[r²SCAN+rVV10] Ca2Pb(TeO3)3 (space group P21/c): E_f = -1.84 eV per atom
[r²SCAN+rVV10] palladium iridium telluride Pd₂IrTe₆ (space group P3̄1m): E_f = -0.35 eV per atom
[r2SCAN] K₂ZnSiO₄ (space group I4̄): E_f = -2.34 eV per atom
[r2SCAN] ZrV3H4 (space group R-3m), no spin: E_f = -0.27 eV per atom